DFT results

tetragonal CuAgHgSiTe4 (I-4) was studied in B1WC (remark: doubtful: it includes the strain energy of another functional's geometry), where its ΔH_mix relative to Cu2HgSiTe4 (I-42m) and Ag2HgSiTe4 (I-42m) equals 0.769 meV/atom.